Computed values

77In<sub>2</sub>O<sub>3</sub>-23WO<sub>3</sub> glass (mol%) by DFT (r2SCAN) (remark: a learned potential made the glass) -> static k value 20.3
Hf<sub>0.74</sub>La<sub>0.26</sub>O<sub>1.203</sub>N<sub>0.445</sub> glass by r²SCAN with HSE06's shift (remark: a learned potential made the glass) -> calculated optical band gap (Tauc) 3.67 eV, refractive index at 633 nm 2.282
amorphous Zr81Sr19 oxide by r²SCAN with HSE06's shift (remark: a learned potential made the glass) -> calculated optical band gap (Tauc) 5.21 eV, refractive index at 633 nm 2.086
Ge<sub>28</sub>Ga<sub>17</sub>Se<sub>55</sub> glass by r²SCAN with HSE06's shift (remark: a learned potential made the glass; this method failed a lab check: Tauc gap, between like materials) -> calculated optical band gap (Tauc) 1.10 eV
SiO<sub>0.348</sub>N<sub>1.101</sub> glass by r²SCAN+rVV10 (remark: a learned potential made the glass) -> density (d) 2.953 g/cm³, tensile modulus 221 GPa, average number of nearest neighbors per cation 4.04, mean nearest-neighbour bond distance 1.721 angstrom, energy of formation ΔE<sub>f</sub> -1.45 eV atom⁻¹
Fe<sub>58</sub>P<sub>21</sub>Si<sub>11</sub>W<sub>10</sub> glass by DFT (r2SCAN) (remark: a learned potential made the glass) -> density (d) 8.148 g/cm³, average CN 11.4, mean nearest-neighbour bond distance 2.559 angstrom, energy of formation ΔE<sub>f</sub> -0.0866 eV atom⁻¹
30.1In<sub>2</sub>O<sub>3</sub>-52.9SnO<sub>2</sub>-16.9Al<sub>2</sub>O<sub>3</sub> glass (mol%) by DFT (r2SCAN) (remark: a learned potential made the glass) -> static k value 14.5
amorphous Hf68Ta32 oxide by r²SCAN+rVV10 (remark: a learned potential made the glass) -> density (d) 9.089 g/cm³, tensile modulus 136 GPa, average number of nearest neighbors per cation 6.37, mean nearest-neighbour bond distance 2.078 angstrom, energy of formation ΔE<sub>f</sub> -3.49 eV atom⁻¹
Al<sub>0.54</sub>Hf<sub>0.46</sub>O<sub>1.603</sub>N<sub>0.084</sub> glass by r²SCAN with HSE06's shift (remark: a learned potential made the glass) -> calculated optical band gap (Tauc) 5.08 eV, refractive index at 633 nm 1.914
Hf<sub>0.82</sub>Zr<sub>0.18</sub>O<sub>1.505</sub>N<sub>0.33</sub> glass by r²SCAN with HSE06's shift (remark: a learned potential made the glass) -> calculated optical band gap (Tauc) 3.84 eV, refractive index at 633 nm 2.244
amorphous Zr87Al13 oxynitride with 14% N by DFT (r2SCAN) (remark: a learned potential made the glass) -> static k value 26.0
50GeO<sub>2</sub>-36.4TiO<sub>2</sub>-8Ta<sub>2</sub>O<sub>5</sub>-5.7La<sub>2</sub>O<sub>3</sub> glass (mol%) by DFT (r2SCAN) (remark: a learned potential made the glass) -> static k value 14.0
52.7Ta<sub>2</sub>O<sub>5</sub>-22.7Y<sub>2</sub>O<sub>3</sub>-18.2HfO<sub>2</sub>-6.4Al<sub>2</sub>O<sub>3</sub> glass (mol%) by r²SCAN+rVV10 (remark: a learned potential made the glass) -> density (d) 7.256 g/cm³, tensile modulus 108 GPa, average number of nearest neighbors per cation 6.04, mean nearest-neighbour bond distance 2.083 angstrom, energy of formation ΔE<sub>f</sub> -3.31 eV atom⁻¹
31.6Al<sub>2</sub>O<sub>3</sub>-44.7HfO<sub>2</sub>-23.7ZrO<sub>2</sub> glass (mol%) by r²SCAN with HSE06's shift (remark: a learned potential made the glass) -> calculated optical band gap (Tauc) 5.61 eV, refractive index at 633 nm 1.935
Si<sub>46</sub>Se<sub>54</sub> glass by r²SCAN with HSE06's shift (remark: a learned potential made the glass) -> refractive index at 1550 nm 2.437
Co<sub>49</sub>Fe<sub>33</sub>Nb<sub>18</sub> glass by DFT (r2SCAN) (remark: a learned potential made the glass) -> density (d) 8.486 g/cm³, average CN 12.7, mean nearest-neighbour bond distance 2.623 angstrom, energy of formation ΔE<sub>f</sub> 0.0776 eV atom⁻¹